Computed values

Cs4Au2PAs (space group Amm2)
functional: PET-MAD-S 1.6 (machine-learned potential)
G_VRH: 6.63 GPa
polycrystalline Young's modulus (Hill): 17.65 GPa
highest zone-center phonon frequency of the computed cell: 281.6 cm-1
VRH Poisson's ratio: 0.332
longitudinal sound velocity v_l (polycrystalline): 2.110 km s⁻¹
S-wave velocity of the polycrystalline material: 1.058 km s⁻¹

ordered Ba0.75Sr0.25Sn2 (space group Pmn21)
functional: r2SCAN
G_VRH: 16.00 GPa
polycrystalline Young's modulus (Hill): 39.83 GPa
highest zone-center phonon frequency of the computed cell: 195.2 cm-1
enthalpy of mixing ΔH_mix from the Pnma end members BaSn2 and SrSn2: -5.590 meV atom⁻¹
VRH Poisson's ratio: 0.245
longitudinal sound velocity v_l (polycrystalline): 2.925 km s⁻¹

RbLi2F3 (space group I4/mmm)
functional: PBEsol
G_VRH: 19.40 GPa
polycrystalline Young's modulus (Hill): 51.57 GPa
VRH Poisson's ratio: 0.329

ordered TaAs0.75P1.25 (space group P1)
functional: r2SCAN
G_VRH: 115.5 GPa
polycrystalline Young's modulus (Hill): 279.5 GPa
highest zone-center phonon frequency of the computed cell: 389.3 cm-1
enthalpy of mixing ΔH_mix from the C2/m end members TaAs2 and TaP2: 15.70 meV atom⁻¹
VRH Poisson's ratio: 0.210
longitudinal sound velocity v_l (polycrystalline): 5.875 km s⁻¹

Ba3SrCl4Br4 (space group I4mm)
functional: PET-OMAD-S (machine-learned potential)
G_VRH: 10.74 GPa
polycrystalline Young's modulus (Hill): 28.84 GPa
highest zone-center phonon frequency of the computed cell: 166.8 cm-1
enthalpy of mixing ΔH_mix from the P4/nmm end members SrClBr and BaClBr: 3.685 meV atom⁻¹
VRH Poisson's ratio: 0.343
longitudinal sound velocity v_l (polycrystalline): 3.344 km s⁻¹

Fe2Pt3Co (space group C2/m)
functional: EAM (force field)
G_VRH: 59.60 GPa
polycrystalline Young's modulus (Hill): 164.0 GPa
VRH Poisson's ratio: 0.376
longitudinal sound velocity v_l (polycrystalline): 4.291 km s⁻¹
S-wave velocity of the polycrystalline material: 1.913 km s⁻¹
Debye characteristic temperature from elastic data: 274.4 K

Ti2CuAl5 (space group P4/mmm)
functional: EAM (force field)
G_VRH: 29.91 GPa
polycrystalline Young's modulus (Hill): 77.44 GPa
single-crystal elastic constant C11: 98.08 GPa
single-crystal elastic constant C12: 60.92 GPa
single-crystal elastic constant C13: 46.68 GPa
single-crystal elastic constant C33: 73.11 GPa

MgScZnSn (space group F-43m)
functional: PET-OMAD-S (machine-learned potential)
G_VRH: 10.11 GPa
polycrystalline Young's modulus (Hill): 28.72 GPa
single-crystal elastic constant C11: 61.47 GPa
single-crystal elastic constant C12: 58.99 GPa
single-crystal elastic constant C44: 28.04 GPa
VRH Poisson's ratio: 0.420

CaZn7O8 (space group P3m1)
functional: rigid-ion Morse (force field)
G_VRH: 29.32 GPa
polycrystalline Young's modulus (Hill): 81.94 GPa
single-crystal elastic constant C11: 180.3 GPa
single-crystal elastic constant C12: 127.8 GPa
single-crystal elastic constant C13: 113.5 GPa
single-crystal elastic constant C33: 144.5 GPa

GaAl6P7 (space group I-4m2)
functional: PET-OMat-S (machine-learned potential)
G_VRH: 47.82 GPa
polycrystalline Young's modulus (Hill): 119.9 GPa
single-crystal elastic constant C11: 153.6 GPa
single-crystal elastic constant C12: 30.71 GPa
single-crystal elastic constant C13: 58.89 GPa
single-crystal elastic constant C33: 124.8 GPa

InGa2P2As (space group P1)
functional: PET-OMAD-S+D3(BJ) (machine-learned potential)
G_VRH: 35.93 GPa
polycrystalline Young's modulus (Hill): 92.80 GPa
highest zone-center phonon frequency of the computed cell: 367.8 cm-1
enthalpy of mixing ΔH_mix from the C222 end members Ga3P2As and In3P2As: 11.14 meV atom⁻¹
VRH Poisson's ratio: 0.291
empirical Vickers hardness estimate: 5.425 GPa

Zr4CuSnC2 (space group P-6m2)
functional: MACE-MPA-0 (machine-learned potential)
remark: doubtful: the cell is unstable against strain in DFT
G_VRH: 43.05 GPa
polycrystalline Young's modulus (Hill): 116.2 GPa
single-crystal elastic constant C11: 244.9 GPa
single-crystal elastic constant C12: 103.3 GPa
single-crystal elastic constant C13: 73.27 GPa
single-crystal elastic constant C33: 191.2 GPa

Ir2Si (space group Fm-3m)
functional: PET-OMAD-S (machine-learned potential)
G_VRH: 72.75 GPa
polycrystalline Young's modulus (Hill): 200.1 GPa
single-crystal elastic constant C11: 458.2 GPa
single-crystal elastic constant C12: 172.6 GPa
single-crystal elastic constant C44: 44.66 GPa
VRH Poisson's ratio: 0.376

CaCdAg4 (space group F-43m)
functional: MACE-MPA-0 (machine-learned potential)
G_VRH: 21.55 GPa
polycrystalline Young's modulus (Hill): 57.54 GPa
single-crystal elastic constant C11: 77.52 GPa
single-crystal elastic constant C12: 48.25 GPa
single-crystal elastic constant C44: 27.94 GPa
VRH Poisson's ratio: 0.335

Mg4SiGeO8 (space group F-43m)
functional: MACE-MPA-0+D3(BJ) (machine-learned potential)
G_VRH: 105.7 GPa
polycrystalline Young's modulus (Hill): 261.1 GPa
highest zone-center phonon frequency of the computed cell: 763.8 cm-1
enthalpy of mixing ΔH_mix from the Fd-3m end members Mg2SiO4 and Mg2GeO4: 1.471 meV atom⁻¹
VRH Poisson's ratio: 0.235
longitudinal sound velocity v_l (polycrystalline): 8.845 km s⁻¹

InGa3Te2S2 (space group P3m1)
functional: vdW-DF3-opt1
G_VRH: 16.77 GPa
polycrystalline Young's modulus (Hill): 42.09 GPa
single-crystal elastic constant C11: 72.58 GPa
single-crystal elastic constant C12: 23.31 GPa
single-crystal elastic constant C13: 12.39 GPa
single-crystal elastic constant C33: 35.60 GPa